crystal	case	method	remark	mean length of the stretching bonds [Å]	Cartesian force constant between the bond's two atoms (along the bond) [eV/Å²]	hydrogen-bond length from H to O [Å]
(101)-oriented alpha-cristobalite SiO2 with 4.9 Q3 Si-OH surface sites per nm²	band of the O-H stretch of hydrogen-bonded OH bonded to Ta (one mode per cell) at the reacting site after the step Ta-O-H* + HfCl4 → Ta-O-HfCl3* + HCl (earlier: TaCl5 binds at O-H and loses Cl as HCl, then H2O replaces the grafted group's Cl with OH, releasing HCl (four times)), simulation cell of 1.6 nm²	r2SCAN+rVV10	the product may have lower forms	0.979	41.0	1.79